AM05 predicts that AuGa2 in P-3m1 (remark: doubtful) has a mean Fermi speed of 10.79 10⁵ m/s.

r²SCAN predicts that ZrN in P63/mmc (-1% uniaxial strain along [1-100]) (remark: doubtful) has a mean Fermi speed of 4.665 10⁵ m/s.

rev-vdW-DF2 predicts that SnGeN2 in P-6m2 (on the lattice of ZnGeN2) (remark: doubtful) has a mean Fermi speed of 4.731 10⁵ m/s.

rev-vdW-DF2 gives CoFeSe2 in P-4m2 a mean Fermi speed of 3.450 10⁵ m/s.

PBEsol+D3(BJ) predicts that Au3Cu in Pm-3m (+0.5% biaxial strain parallel to (001)) has a mean Fermi speed of 9.036 10⁵ m/s, an E(ε) − E(0) of 0.211 meV/atom and an avg. in-plane stress (+ = tension) of 0.568 GPa.

DFT-LDA gives AgIn2Sn in Cmmm (remark: doubtful) a mean Fermi speed of 9.316 10⁵ m/s.

GGA-PBEsol predicts that simple cubic Bi in Pm-3m (remark: doubtful) has a mean Fermi speed of 16.98 10⁵ m/s.

GGA-PBEsol gives SnPbGe2 in Pmm2 a mean Fermi speed of 9.288 10⁵ m/s.